Computed values

α-cristobalite SiO2(101) with 4.9 single silanols per nm², gain peak (mostly the C-H stretch of CH bonded to two C and Ru) in the infrared difference spectrum (after less before, reacting groups only, field normal to the surface, 20 cm-1 line width) of the step O-H* + RuCp2 → O-Ru(C5H5)* + CpH, 1.6 nm² cell | r²SCAN+rVV10 (remark: such values missed their lab check in r2SCAN+rVV10; the product may have lower forms) | harmonic wavenumber 3216 cm-1
β-Si3N4(0001) with surface densities of 6.0 nm⁻² for NH2 and 6.0 nm⁻² for NH, band of the symmetric C-H stretch of CH3 bonded to N (mixed with the C-H stretch of CH3 bonded to N; 2 modes per cell) at the reacting site after the step N-H* + HfCp(NMe2)3 → N-Hf(C5H5)(NMe2)2* + HNMe2, 1.5 nm² supercell | rev-vdW-DF2 (remark: such values missed their lab check in r2SCAN+rVV10; the product may have lower forms) | harmonic wavenumber (intensity-weighted mean) 2838 cm-1
H:Si(001)-2×1, gain peak (mostly the Ge-H stretch of GeH bonded to three Si) in the infrared difference spectrum (after less before, reacting groups only, field normal to the surface, 20 cm-1 line width) of the step H* + H* → H2(g) (with one atom from each of two neighbouring top atoms that aren't dimerised (SiH-H and GeH-H); each site atom also has an outer H), 2.4 nm² supercell | r²SCAN+rVV10 (remark: the product may have lower forms) | harmonic wavenumber 2069 cm-1
monoclinic HfO2 (P2_1/c), substitutional carbon on the oxygen site paired with interstitial hydrogen (C_O–H_i), charge +3, at a 3-fold site of O, C1 symmetry, local vibrational mode: the 2nd highest of 5, a bend or wag of H across its bond to C | PBEsol at r²SCAN's lattice | harmonic wavenumber 1229 cm-1